Computed values

Calculations on Mg₄Sc₅Ni (101) (space group P4/mmm, no. 123) (12.6 Å thin film) with GGA-PBEsol yield a surface energy γ of 1.28 J/m2. Calculations on HgZn₂Se₃ (010) (space group Cc, no. 9) (18.5 Å thin film) with Stillinger-Weber (force field) yield a surface energy γ of 0.74 J/m2.